First-principles data

## Cu2 Ge1 S4 Sr1 (P3_221)
Boltzmann equation in r²SCAN+rVV10 results
coherence fraction κ_C/(κ_P + κ_C) at 300 K from r2SCAN BTE calculations: 11.73 %
lattice thermal conductivity anisotropy κ_max/κ_min at 300 K (dispersion-corrected r2SCAN): 1.09
lowest directional κ_L at 300 K (r2SCAN+vdW): 1.80 W m⁻¹ K⁻¹
mean relative phonon linewidth at 300 K (dispersion-corrected r2SCAN): 3.8 %
directionally averaged lattice thermal conductivity κ_L at 300 K from the r2SCAN phonon BTE: 1.91 W m⁻¹ K⁻¹

## Al5 Fe1 Ni1 (Cmcm)
DFT (r2SCAN) results
V/N: 13.6 Å³ per atom

## Ba3 Ni1 O4 (R-3c)
DFT (r2SCAN) results
modulus of elasticity in shear: 36 GPa
tensile modulus: 94 GPa

## (120) H1 P1 S2 surface (Pna2_1)
DFT (r2SCAN) results
γ_surf: 0.07 J/m²

## F8 Li2 Ni3 (P4_332), temperature: 300
DFT (r2SCAN) results
four-phonon contribution to the total scattering rate of heat-carrying phonons at 300 K (BTE, r2SCAN): 6.6 %
thermal-conductivity-weighted median phonon mean free path at 300 K from r2SCAN BTE calculations: 67.1 nm

## ordered Sr0.75Ca0.25Si2 (R32)
DFT (r2SCAN) results
ρ: 3.20 g/cc
energy relative to competing phases: 15 meV/atom
E_coh: 4.14 eV per atom
D(E_F): 0.15 per eV per atom

## Au1 Na1 Sb1 (F-43m)
Ziman's formula (on r²SCAN's electron-phonon coupling, with PBEsol's spin-orbit correction) results
temperature coefficient of the phonon-limited resistivity at 300 K (r2SCAN, with any spin-orbit correction): 0.342 % per K

## CdAuO2 (P-1)
hybrid DFT (HSE06) results
theoretical minimum direct energy gap: 2.55 eV
theoretical SOC-corrected band gap: 2.23 eV
ρ: 9.76 g/cc
energy relative to competing phases: 39 meV/atom

## Cr2 Mn1 O8 (Pnnm)
r²SCAN+U results
total magnetic moment per atom: 0.00 Bohr magnetons per atom

## Al2 Ge1 N4 Zn1 (Pmn2_1), temperature: 300, bands: hse06, carriers: electrons, doping: 19
strained cells' stresses (r²SCAN) results
P-wave modulus M as provided to AMSET: 355 GPa

## LaCuTe2 (P21/c), (011) surface
DFT (r2SCAN) results
γ_surf: 0.33 J/m²

## Cu3 Se4 Ti1 (P-43m)
DFT (r2SCAN) results
superconducting gap variation over the Fermi surface (r2SCAN): 29 %
ξ_0 (clean limit, r2SCAN): 107 nm
r2SCAN London penetration depth λ_L in the clean limit: 112 nm
r2SCAN-calculated λ × mean-squared phonon energy: 210 meV²
ω_log (r2SCAN): 12.9 meV

## (011) N1 Zn1 Zr3 surface (Cmcm)
r²SCAN+rVV10 results
work function φ: 3.65 eV

## ordered Sc0.25Al0.75N (I-42m)
hybrid DFT (HSE06) results
theoretical band gap: 4.11 eV

## (001) Ca2 La2 O5 surface (Cmce)
DFT (r2SCAN) results
γ_surf: 1.11 J/m²

## CdSiAsP (Cc)
r²SCAN+rVV10 results
total magnetic moment per atom: 0.00 Bohr magnetons per atom

## Rb1 Tb1 Te2 (R-3m)
DFT (r2SCAN) results
ρ: 5.50 g/cc
energy relative to competing phases: -150 meV/atom

## Bi3AlS6 (Cmc21)
phonons at Γ and the response to a field (r²SCAN+rVV10) results
relative permittivity ε_r (static, AMSET input): 62.9
effective PO phonon energy ħω_PO: 25 meV

## La4Te7 (P-4b2), temperature: 300
Boltzmann equation in r²SCAN+rVV10 results
average frequency-normalised phonon linewidth at 300 K (Boltzmann transport, r2SCAN): 0.98 %
coherence fraction κ_C/(κ_P + κ_C) at 300 K from r2SCAN BTE calculations: 10.35 %

## Mo3 V1 (Fm-3m)
r²SCAN, from the Fermi surface results
average plasma frequency: 7.31 eV

## Cr1 O6 Sb1 Zr1 (P4_2nm)
derived from displacements and Berry phases for the dielectric response (r²SCAN+U) results
average polar-mode frequency ⟨ω⟩: 245 cm-1

## Ti3MnB4 (Pmmm), (112) surface
DFT (r2SCAN) results
γ_surf: 2.98 J/m²

## KSrBP2O8 (Cc)
DFT (r2SCAN) results
total magnetic moment per atom: 0.00 Bohr magnetons per atom

## Al1 Ca2 Si3 (Imm2)
DFT (r2SCAN) results
total magnetic moment per atom: 0.00 Bohr magnetons per atom